Simulation summary

[DFT-HSE06] AlBNP [Pmc21], +3% biaxial strain in the (001) plane, other dimensions held: calculated minimum direct band gap = 1.514 eV
[PBEsol+D3(BJ)] Li2ZnCdIn2Se6 [P1] (remark: doubtful: it includes the strain energy of another functional's geometry): E_form = -0.69 eV per atom
[SevenNet-0 (machine-learned potential)] orthorhombic indium gallium aluminum arsenide (InGa2AlAs4) [Pmm2], (100)-plane biaxial strain: +2.4% (remark: without LO-TO splitting): top zone-centre optical mode = 313 cm^-1
[DFT-r2SCAN] triclinic AsIn6N2P2Sb [P1]: D(E) averaged from about 0.4 eV below to about 0.4 eV above E_F = 0.057 states/eV per atom, ΔE_mix vs. Cm In3NPAs and Cm In3NPSb = 5.351 meV per atom